Calculated properties

Task: estimate the r²SCAN result for VMnIrNi in Pmmm (-1% uniaxial strain along [100]) (remark: doubtful).
Answer: calculated band gap E_g 0.00 eV

Q: What does GGA-PBEsol give for InGaAl2N4 in R-3m (-1% biaxial strain in the (0001) plane)?
A: The cell volume per atom is 9.5 Å³ per atom.

Task: estimate the PET-OMAD-S (machine-learned potential) result for ordered Hg₀.₂₅Zn₀.₇₅S₀.₇₅Se₀.₂₅ in P3m1.
Answer: formation energy per atom -0.60 eV/atom

Q: What does GGA-PBEsol give for Sc₂AlN₃ in P2₁/m?
A: The v_t (polycrystal) is 6.016 km s⁻¹ and the Debye temperature from elastic wave velocities is 911.4 K.

Q: What does optB88-vdW give for SrPbMgO2ICl in Cm?
A: The conduction-band effective mass is 0.64 m₀.

Q: What does DFT-LDA give for D03-ordered triiron aluminide (+3.6% biaxial strain in the (111) plane, other dimensions held)?
A: The net magnetic moment μ is 1.63 μB per atom.
Experiment gives unstrained Fe3Al (Fm-3m) a saturation moment per atom of 1.3 μB.

Task: estimate the GGA-PBEsol result for ordered Sc₀.₂₅In₀.₅Al₀.₂₅N in I-4.
Answer: hole effective mass (harmonic mean over directions) 3.524 m₀, Hill-averaged shear modulus G_H 58.50 GPa, Young's modulus (Voigt–Reuss–Hill average) 155.7 GPa, elastic stiffness constant C11 195.0 GPa and elastic stiffness constant C12 130.5 GPa

Q: What does mBEEF give for LaZrSi in P4/nmm?
A: The formation energy per atom is -0.59 eV/atom.

Q: What does r²SCAN give for zinc-blende BeS in F-43m (+1% biaxial strain in the (110) plane)?
A: The cell volume per atom is 14.7 Å³ per atom.

Q: What does HSE12s give for TaWRu₄Rh₂ in P4/mmm?
A: The N(E) within ~0.2 eV of E_F is 0.643 states/eV per atom.

Q: What does HSE give for ordered Zn₀.₅Cd₀.₅Te in Cm?
A: The ω_max(Γ) of the simulation cell is 172.2 cm⁻¹.

Task: estimate the DFT-LDA result for ScInPbCl₆ in P312 (remark: doubtful: it relaxed to a cell whose proportions differ from the given one's by over 8%).
Answer: lowest optical-branch frequency at the BZ center (negative for an imaginary mode) -35.14 cm⁻¹

Q: What does optB88-vdW give for BiSbTe₃ in P2/m (at 1 GPa)?
A: The cell volume per atom is 34.6 Å³ per atom.

Q: What does r²SCAN give for CsTaOBrCl3 in P1?
A: The static relative permittivity is 6.3.

Task: estimate the r²SCAN result for hcp indium.
Answer: ρ × λ parallel to the c axis 6.171 10⁻¹⁶ Ω m² and ΔE (vs. I4/mmm phase) 19.62 meV per atom

Q: What does HSE give for ZrTi₂Al₄ in I4/mmm?
A: The lowest optical-branch frequency at the BZ center (negative for an imaginary mode) is 130.0 cm⁻¹.

Task: estimate the DFT-LDA result for In7P2As2Sb3 in R3m (remark: doubtful: it includes the strain energy of another functional's geometry).
Answer: formation energy per atom -0.10 eV/atom

Task: estimate the r²SCAN result for Ta2Nb2CN in P3m1.
Answer: formation energy per atom -0.81 eV/atom

Task: estimate the TPSS result for ordered TiPtGe₀.₅Si₀.₅ in P-4m2.
Answer: calculated E_g (direct) 0.938 eV

Task: estimate the DFT-LDA result for KCdCl₂Br in P4/mmm (remark: without LO-TO splitting).
Answer: maximum zone-center phonon frequency (no LO-TO splitting) 273 cm⁻¹

Q: What does rVV10 give for ScInSb₂Se₂Te₄ in Pm (remark: without LO-TO splitting)?
A: The maximum zone-center phonon frequency (no LO-TO splitting) is 212 cm⁻¹.

Task: estimate the r2SCAN+rVV10 result for ordered Sn₀.₁₂₅Si₀.₈₇₅C in P-4m2.
Answer: formation energy per atom -0.18 eV/atom

Task: estimate the GGA-PBEsol result for W₂AlC in P6₃/mmc.
Answer: cell volume per atom 13.1 Å³ per atom

Task: estimate the GGA-PBEsol result for ordered Cd₀.₈Mg₀.₂Te in Imm2.
Answer: formation energy per atom -0.47 eV/atom

Q: What does r²SCAN give for Zn₃Se₂S in Cmc2₁?
A: The Se–neighbour distance averaged over the 4 closest atoms is 2.452 Å.

Task: estimate the WC result for ZrTiFeAl₃ in R3m.
Answer: N(E) within ~0.2 eV of E_F 1.048 states/eV per atom, spin polarization near the Fermi level 0.55 % and maximum local spin moment 1.704 μ_B

Task: estimate the PET-MAD-S 1.6 (machine-learned potential) result for Cu₄S₃O in I-42m (at 5 GPa).
Answer: cell volume per atom 14.8 Å³ per atom

Task: estimate the HSE result for RuCd₂ in I4/mcm.
Answer: formation energy per atom 0.22 eV/atom

Q: What does DFT-LDA give for In₂Ga₄PAs₅ in Pmm2 (-1.2% uniaxial strain along [001])?
A: The strain energy is 0.764 meV per atom and the uniaxial stress (+ tensile, − compressive) is -0.859 GPa.

Q: What does r2SCAN+D3(BJ)+SOC give for ordered Hg₀.₅Cd₀.₅S in Cm?
A: The cell volume per atom is 25.2 Å³ per atom.

Task: estimate the MACE-MPA-0 (machine-learned potential) result for KNaS in P63/mmc.
Answer: K_0 23 GPa

Q: What does GGA-PBEsol give for Zr₃Pb in P6₃/mmc?
A: The lowest optical-branch frequency at the BZ center (negative for an imaginary mode) is 42.07 cm⁻¹.